{"formula": "gas-phase reaction Al(N(CH3)2)Br2 → AlHBr2 + CH3NCH2", "xc": "r²SCAN+rVV10//PBE0-D3(BJ)", "remark": "not checked against measurements", "reaction enthalpy at 298 K [kJ/mol]": 192.1}
{"formula": "gas-phase protolysis MoO2Br2 + CH3CH(CH3)OH → MoO2(CH3CH(CH3)O)Br + HBr", "xc": "PBE0-D3(BJ)//ωB97X-D3(BJ)", "remark": "the same calculation in ωB97M-V missed its lab check on transition metals' reaction enthalpies", "reaction enthalpy at 298 K [kJ/mol]": 3.4}
{"formula": "gas-phase reaction Co(iPr-dad)2 → Co(iPr-dad) + iPr-dad", "case": "iPr-dad: 1,4-diisopropyl-1,4-diazabutadiene", "xc": "RPBE//PBE0-D3(BJ)", "remark": "not checked against measurements; a ground state's spin is unsure", "reaction enthalpy at 298 K [kJ/mol]": 211.1}
{"formula": "the gas-phase reaction SnH2 → Sn + H2", "xc": "CCSD(T)//PBE0-D3(BJ)", "remark": "not checked against measurements; spin-orbit coupling is treated only roughly", "reaction enthalpy at 298 K [kJ/mol]": 53.5}
{"formula": "NbF5 + SiH(CH3)3 → NbHF4 + SiF(CH3)3 (gas-phase ligand exchange)", "xc": "PW6B95-D3(BJ)//ωB97X-D3(BJ)", "remark": "not checked against measurements", "reaction enthalpy at 298 K [kJ/mol]": 5.6}
{"formula": "the gas-phase reaction Si(tBu)4 → SiH(tBu)3 + Me2C=CH2", "xc": "ωB97M-V//PBE0-D3(BJ)", "remark": "not checked against measurements", "reaction enthalpy at 298 K [kJ/mol]": 55.1, "Gibbs energy of reaction at 298 K and 1 bar [kJ/mol]": -13, "Gibbs energy of reaction at 500 K and 1 bar [kJ/mol]": -57, "Gibbs energy of reaction at 700 K and 1 bar [kJ/mol]": -100}
{"formula": "the gas-phase reaction Cu(hfac)2 → Cu(hfac)(CF3) + CF3C(O)CHCO", "case": "hfac: hexafluoroacetylacetonate", "xc": "PBE0-D3(BJ)", "remark": "not checked against measurements", "reaction enthalpy at 298 K [kJ/mol]": 248.7, "reaction entropy at 298 K and 1 bar [J/(mol K)]": 238}
{"formula": "gas-phase reaction Mo(NEt2)4 → MoH(NEt2)3 + EtN=CHMe", "xc": "r²SCAN-D4//PBE0-D3(BJ)", "remark": "not checked against measurements; a ground state's spin is unsure", "reaction enthalpy at 298 K [kJ/mol]": 137.9}
{"formula": "gas-phase reaction InCl2(O2CH) → InHCl2 + CO2", "xc": "CCSD(T)//PBE0-D3(BJ)", "remark": "not checked against measurements", "reaction enthalpy at 298 K [kJ/mol]": 72.0}
{"formula": "gas-phase reaction Ga(acac)3 + HF → GaF(acac)2 + Hacac", "case": "acac: acetylacetonato", "xc": "r²SCAN-D4//PBE0-D3(BJ)", "remark": "not checked against measurements", "reaction enthalpy at 298 K [kJ/mol]": 17.0}
{"formula": "the gas-phase reaction OCHNCO → HCO + NCO", "xc": "ωB97M(2)//PBE0-D3(BJ)", "remark": "not checked against measurements", "reaction enthalpy at 298 K [kJ/mol]": 393.5}
{"formula": "gas-phase reaction Mg(OEt)2 + H2O → Mg(OH)(OEt) + EtOH", "xc": "ωB97M-V//PBE0-D3(BJ)", "remark": "not checked against measurements", "reaction enthalpy at 298 K [kJ/mol]": -0.3, "Gibbs energy of reaction at 298 K and 1 bar [kJ/mol]": -8, "Gibbs energy of reaction at 500 K and 1 bar [kJ/mol]": -16, "Gibbs energy of reaction at 700 K and 1 bar [kJ/mol]": -24}
{"formula": "bimolecular oxidative-addition reaction between W(CO)5(g) and CH3OH(g) producing WH(CH3O)(CO)5(g)", "xc": "PBE0-D3(BJ)//ωB97X-D3(BJ)", "remark": "the same calculation in ωB97M-V missed its lab check on transition metals' reaction enthalpies", "reaction enthalpy at 298 K [kJ/mol]": 13.0}
{"formula": "the gas-phase reaction Cu(dmap)2 → Cu(CH3N(CH2)CH2CH(CH3)O) + Hdmap", "case": "Hdmap: 1-dimethylamino-2-propanol, dmap: 1-dimethylamino-2-propoxide", "xc": "optB88-vdW//PBE0-D3(BJ)", "remark": "not checked against measurements", "reaction enthalpy at 298 K [kJ/mol]": 187.0}
{"formula": "the gas-phase reaction SbH2(NEt2) → SbH + HNEt2", "xc": "CCSD(T)//PBE0-D3(BJ)", "remark": "not checked against measurements", "reaction enthalpy at 298 K [kJ/mol]": 67.5}
{"formula": "gas-phase reaction Ta(NMe2)5 + NH3 → Ta(NH2)(NMe2)4 + HNMe2", "xc": "ωB97M-V//PBE0-D3(BJ)", "remark": "not checked against measurements", "reaction enthalpy at 298 K [kJ/mol]": -4.3, "Gibbs energy of reaction at 298 K and 1 bar [kJ/mol]": -17, "Gibbs energy of reaction at 500 K and 1 bar [kJ/mol]": -25, "Gibbs energy of reaction at 700 K and 1 bar [kJ/mol]": -32}
{"formula": "bimolecular oxidative-addition reaction between IrCl(CO)2(g) and SiH2Cl2(g) producing Ir(SiH2Cl)Cl2(CO)2(g)", "xc": "PBE0-D3(BJ)//ωB97X-D3(BJ)", "remark": "the same calculation in ωB97M-V missed its lab check on transition metals' reaction enthalpies", "reaction enthalpy at 298 K [kJ/mol]": -80.2}
{"formula": "gas-phase reaction Al(dmap)Cl2 → AlHCl2 + CH3N(CH3)CH2C(CH3)O", "case": "dmap: 1-dimethylamino-2-propoxide", "xc": "RPBE//PBE0-D3(BJ)", "remark": "not checked against measurements", "reaction enthalpy at 298 K [kJ/mol]": 230.8}
{"formula": "the gas-phase reaction Al(C2H5)2(hfac) → Al(CF2C(O)CHC(CF3)O)(C2H5) + CH3CH2F", "case": "hfac: hexafluoroacetylacetonate", "xc": "r²SCAN+rVV10//PBE0-D3(BJ)", "remark": "not checked against measurements", "reaction enthalpy at 298 K [kJ/mol]": 120.5}
{"formula": "ZrF4 + Zn(C2H5)2 → Zr(C2H5)F3 + Zn(C2H5)F (gas-phase ligand exchange)", "xc": "PW6B95-D3(BJ)//ωB97X-D3(BJ)", "remark": "not checked against measurements", "reaction enthalpy at 298 K [kJ/mol]": 98.7}
{"formula": "the gas-phase protolysis CrO2Cl2 + HCOOH → CrO2(HCOO)Cl + HCl", "xc": "CCSD(T)//ωB97X-D3(BJ)", "remark": "the same calculation in ωB97M-V missed its lab check on transition metals' reaction enthalpies", "reaction enthalpy at 298 K [kJ/mol]": 31.4}
{"formula": "gas-phase abstraction Co(tmeda)Cl2 + H → Co(CH3N(CH3)CH2CHN(CH3)CH3)Cl2 + H2", "case": "tmeda: tetramethylethylenediamine", "xc": "PBE0-D3(BJ)//ωB97X-D3(BJ)", "remark": "the same calculation in ωB97M-V missed its lab check on transition metals' reaction enthalpies; spin-contaminated", "reaction enthalpy at 298 K [kJ/mol]": -42.8}
{"formula": "gas-phase protolysis Ir(MeCp)(chd) + HCOOH → Ir(HCOO)(chd) + MeCpH", "case": "MeCpH: 1-methylcyclopentadiene, chd: 1,3-cyclohexadiene", "xc": "PBE0-D3(BJ)//ωB97X-D3(BJ)", "remark": "the same calculation in ωB97M-V missed its lab check on transition metals' reaction enthalpies", "reaction enthalpy at 298 K [kJ/mol]": 126.7}
{"formula": "gas-phase reaction AlH2(hfac) → AlH(hfac) + H", "case": "hfac: hexafluoroacetylacetonate", "xc": "r²SCAN+rVV10//PBE0-D3(BJ)", "remark": "not checked against measurements", "reaction enthalpy at 298 K [kJ/mol]": 259.9}
{"formula": "In(CH3)3 + BH3 → InH(CH3)2 + BH2CH3 (gas-phase ligand exchange)", "xc": "r²SCAN-D4//ωB97X-D3(BJ)", "remark": "not checked against measurements", "reaction enthalpy at 298 K [kJ/mol]": -40.8}
{"formula": "gas-phase reaction Rh(allyl)(cod) + H2 → RhH(cod) + propene", "case": "cod: 1,5-cyclooctadiene", "xc": "PBE0-D3(BJ)", "remark": "not checked against measurements", "reaction enthalpy at 298 K [kJ/mol]": 105.3, "reaction entropy at 298 K and 1 bar [J/(mol K)]": 71}
{"formula": "gas-phase reaction Hf(CH3)2Cp2 + Si(OH)(OSiH3)3 → Hf(CH3)Cp2(OH) + Si(CH3)(OSiH3)3", "case": "second reactant: a molecular model of a lone silanol; surface modeled: silica", "xc": "PBE0-D3(BJ)//ωB97X-D3(BJ)", "remark": "not checked against measurements", "reaction enthalpy at 298 K [kJ/mol]": -54.0}
{"formula": "SiHCl3 + AlI3 → SiCl3I + AlHI2 (gas-phase ligand exchange)", "xc": "PW6B95-D3(BJ)//ωB97X-D3(BJ)", "remark": "not checked against measurements", "reaction enthalpy at 298 K [kJ/mol]": 71.7}
{"formula": "gas-phase reaction SiI3OC(CH3)(CHC(CH3)(O)) → SiI2OC(CH3)(CHC(CH3)(O)) + I", "xc": "ωB97M-V//PBE0-D3(BJ)", "reaction enthalpy at 298 K [kJ/mol]": 128.8}
{"formula": "the gas-phase reaction HfBr4 → HfBr3 + Br", "xc": "PBE0-D3(BJ)", "remark": "not checked against measurements", "reaction enthalpy at 298 K [kJ/mol]": 430.9, "reaction entropy at 298 K and 1 bar [J/(mol K)]": 148}
{"formula": "the gas-phase insertion SiBr4 + SiH2 → SiH2BrSiBr3", "xc": "ωB97M-V//ωB97X-D3(BJ)", "reaction enthalpy at 298 K [kJ/mol]": -229.7, "Gibbs energy of reaction at 100 °C and 1 bar [kJ/mol]": -177.5, "Gibbs energy of reaction at 200 °C and 1 bar [kJ/mol]": -162.6, "Gibbs energy of reaction at 300 °C and 1 bar [kJ/mol]": -147.7, "Gibbs energy of reaction at 400 °C and 1 bar [kJ/mol]": -132.8}
{"formula": "the gas-phase insertion SiH2Cl2 + SiCl2 → SiH2ClSiCl3", "xc": "PW6B95-D3(BJ)//ωB97X-D3(BJ)", "reaction enthalpy at 298 K [kJ/mol]": -133.5}